Simulation summary

When the reaction In-O + H2 → In-H + H-O of one molecule with one In-O bond in non-crystalline InGaZnO<sub>4</sub> (at a representative 2.26 Å In–O bond, with the attacked In coordinated by 6 O, and the leaving O by 2 Zn and 2 In at 90°, 99° and 132° to that bond) is calculated with rev-vdW-DF2 on r²SCAN+rVV10 geometries (remark: barely checked against measurements; a learned potential made the glass; probably about 0.2 eV too low, to judge by coupled cluster on molecules; the search is unsure in glasses with a metal; reducing the cations instead may be far more favourable), the saddle-point energy (isolated molecule + pristine glass taken as zero) is 1.72 eV and the activation energy relative to the molecule's lowest-energy state next to the bond is 0.77 eV.